Computed values

crystal & space group & functional & VB1–VB2 splitting [eV] \\
\hline
Ba$_2$Nb$_3$O$_{10}$Tl & No. 123 & DFT (r2SCAN) & 0.00 \\
AgAuCs$_4$P$_2$ & No. 12 & r²SCAN+rVV10 & 0.66 \\
BaCa$_2$Sb$_2$ & No. 164 & r²SCAN+rVV10 & 0.14 \\
AsB$_3$O$_6$ & No. 15 & DFT (r2SCAN) & 0.19 \\